First-principles data

amorphous InGaZnO4 of low density (4.75 g/cm³), O atom (bonded to 3 In; 3.72 Å from the defect) at interstitial H (charge -1; as a hydroxyl; nearest metals Ga at 2.4 Å, Zn at 2.5 Å, In at 2.5 Å, Zn at 3.0 Å and In at 3.0 Å); r2SCAN (remark: such values missed their lab check; a learned potential made the glass; it may ionize in a larger cell; metals trap two of the electrons, and in HSE06 such forms are almost never as stable as charge +1); ¹⁷O quadrupole coupling C_Q (eQV_zz/h): 4.49 MHz; quadrupolar asymmetry parameter ηQ: 0.32